We ran r2SCAN+rVV10 on Mg- and W-codoped o-Hf0.5Zr0.5O2 (Pca2₁), Mg at 6.25% and W at 6.25% of the cation sublattice (cell and ions relaxed to zero stress, single Hf14Zr14Mg2W2O64 SQS cell) and found that its mean BEC of Mg is 2.36 e, its mean BEC of Hf is 5.26 e, its mean BEC of Zr is 5.34 e, its mean BEC of W is 6.63 e and its mean BEC of O is -2.60 e.